Ag2SnTe3 [Fdd2] | LDA (remark: doubtful: it includes the strain energy of another functional's geometry) | formation energy from the elements 0.03 eV per atom
Mo2IrPt5 [Amm2] | OFR2 | formation energy from the elements -0.24 eV per atom
MgCu6Zn6 [P6/mmm] | PBEsol | formation energy from the elements -0.09 eV per atom
Y3Sn3Ge [Cmcm] | r2SCAN | formation energy from the elements -0.75 eV per atom